Compound; Space group; Functional; a-axis lattice constant [Å]; c [Å]; Mass density [g cm⁻³]; ⟨dNN⟩ [Å]; Minimum nearest-neighbour distance [Å]
ScZr4Co5; P4/mmm; DFT (r2SCAN); 3.200; 15.99; 7.146; 2.753; 2.721